Computed values

According to HSE06 with spin-orbit coupling where it matters, at 300 K, monoclinic Ba<sub>2</sub>SiTe<sub>4</sub> (P2<sub>1</sub>/m, #11) has a HSE06 hole DOS mass of 0.60 m_0.
According to r2SCAN+rVV10, tetragonal hafnium telluride HfTe<sub>4</sub> (P4/mcc, #124) has a lowest antisite pair formation energy of 3.65 eV.
According to r2SCAN, from the Fermi surface, orthorhombic intermetallic Ni<sub>5</sub>IrGa<sub>2</sub> (Pbam, #55) has a mean plasma frequency of 3.49 eV.
At the DFT (r2SCAN) level, the (20-1) surface of Hf3As (C2/c) shows a workfunction of 3.39 eV.